DFT results

hexagonal intermetallic Lu2Co15Ru2 (space group No. 194) by r2SCAN => crystallographic density Dx 9.88 g/cm3, energy above the convex hull of competing phases 32 meV/atom, E_coh 4.92 eV per atom, electronic density of states at the Fermi level N(EF) 0.59 per eV per atom
hexagonal magnesium ruthenium selenide (MgRu2Se5) (space group No. 194) by r2SCAN+rVV10 => crystallographic density Dx 6.42 g/cm3, energy above the convex hull of competing phases 370 meV/atom, E_coh 4.00 eV per atom, electronic density of states at the Fermi level N(EF) 0.26 per eV per atom
Y2RuO7 (space group P-1) by r2SCAN+rVV10 => crystallographic density Dx 4.74 g/cm3, energy above the convex hull of competing phases 62 meV/atom, E_coh 5.89 eV per atom
SrGdMnRhO6 (space group P21) by r2SCAN+U => crystallographic density Dx 7.19 g/cm3, energy above the convex hull of competing phases 32 meV/atom
tetragonal vanadium manganese carbide (V3Mn20C6) (space group No. 139) by r2SCAN => crystallographic density Dx 7.17 g/cm3, energy above the convex hull of competing phases 166 meV/atom, E_coh 4.29 eV per atom, electronic density of states at the Fermi level N(EF) 0.57 per eV per atom
tetragonal zinc indium telluride (ZnIn2Te4) (space group No. 121) by r2SCAN+rVV10 => crystallographic density Dx 5.69 g/cm3, E_coh 2.90 eV per atom [lab value: ZnIn2Te4 (defect chalcopyrite, I-4): density 5.83 g/cm³]
monoclinic intermetallic ScMnInBi3 (space group No. 3) by r2SCAN+rVV10 => crystallographic density Dx 9.17 g/cm3, energy above the convex hull of competing phases 145 meV/atom, E_coh 3.17 eV per atom, electronic density of states at the Fermi level N(EF) 0.60 per eV per atom
Mn3Al2SiO10(OH)2 (space group P2/m) by r2SCAN+rVV10 => crystallographic density Dx 4.55 g/cm3, E_coh 5.44 eV per atom
orthorhombic MgBO2F (space group No. 61) by r2SCAN => crystallographic density Dx 3.34 g/cm3, energy above the convex hull of competing phases 36 meV/atom, E_coh 5.93 eV per atom
monoclinic copper gold titanium selenide (CuAu2TiSe4) (space group No. 6) by r2SCAN+rVV10 => crystallographic density Dx 7.87 g/cm3, energy above the convex hull of competing phases 44 meV/atom, E_coh 3.95 eV per atom, electronic density of states at the Fermi level N(EF) 0.15 per eV per atom
trigonal ScTeI7 (space group No. 156) by r2SCAN+rVV10 => crystallographic density Dx 3.94 g/cm3, energy above the convex hull of competing phases 139 meV/atom, E_coh 2.45 eV per atom
tetragonal strontium antimonide (Sr2Sb) (space group No. 139) by r2SCAN+rVV10 => crystallographic density Dx 4.43 g/cm3, energy above the convex hull of competing phases 30 meV/atom, E_coh 3.29 eV per atom, electronic density of states at the Fermi level N(EF) 0.27 per eV per atom
monoclinic intermetallic Cs2KAu3Bi2 (space group No. 11) by r2SCAN => crystallographic density Dx 7.11 g/cm3, E_coh 2.56 eV per atom
orthorhombic barium copper niobium oxide (Ba8Cu3Nb5O24) (space group No. 38) by r2SCAN => crystallographic density Dx 6.43 g/cm3, energy above the convex hull of competing phases 39 meV/atom, E_coh 5.97 eV per atom, electronic density of states at the Fermi level N(EF) 0.09 per eV per atom
monoclinic copper molybdenum oxide (Cu2MoO6) (space group No. 12) by r2SCAN+rVV10 => crystallographic density Dx 4.70 g/cm3, energy above the convex hull of competing phases 57 meV/atom, E_coh 4.74 eV per atom
monoclinic niobium molybdenum carbide (Nb2Mo2C3) (space group No. 12) by r2SCAN => crystallographic density Dx 8.10 g/cm3, energy above the convex hull of competing phases 41 meV/atom, E_coh 7.10 eV per atom, electronic density of states at the Fermi level N(EF) 0.47 per eV per atom
triclinic Au2GeMoO6 (space group No. 2) by r2SCAN => crystallographic density Dx 7.51 g/cm3, energy above the convex hull of competing phases 72 meV/atom, E_coh 4.67 eV per atom
triclinic gallium tantalum nitride (GaTa3N6) (space group No. 2) by r2SCAN => crystallographic density Dx 8.18 g/cm3, E_coh 6.54 eV per atom
tetragonal manganese scandium nitride (MnScN2) (space group No. 129) by r2SCAN => crystallographic density Dx 5.11 g/cm3, energy above the convex hull of competing phases 29 meV/atom, E_coh 5.56 eV per atom, electronic density of states at the Fermi level N(EF) 0.17 per eV per atom
tetragonal vanadium oxide (VO2) (space group No. 128) by r2SCAN+U => crystallographic density Dx 4.04 g/cm3, energy above the convex hull of competing phases 21 meV/atom [lab value: VO2 (monoclinic, P21/c): density 4.65 g/cm³ (X-ray density)]
monoclinic aluminum bismuth phosphide (Al5BiP4) (space group No. 8) by r2SCAN+rVV10 => crystallographic density Dx 3.62 g/cm3, energy above the convex hull of competing phases 46 meV/atom, E_coh 4.08 eV per atom, electronic density of states at the Fermi level N(EF) 0.10 per eV per atom
monoclinic Al2MgSiO6 (space group No. 14) by r2SCAN => crystallographic density Dx 3.48 g/cm3, energy above the convex hull of competing phases 44 meV/atom, E_coh 6.21 eV per atom
hexagonal intermetallic MoMnRu6 (space group No. 187) by r2SCAN => crystallographic density Dx 11.44 g/cm3, energy above the convex hull of competing phases 44 meV/atom, E_coh 5.85 eV per atom, electronic density of states at the Fermi level N(EF) 0.62 per eV per atom
Tc2FeAl (space group P4/mmm) by r2SCAN => crystallographic density Dx 8.61 g/cm3, energy above the convex hull of competing phases 170 meV/atom, E_coh 5.37 eV per atom, electronic density of states at the Fermi level N(EF) 0.52 per eV per atom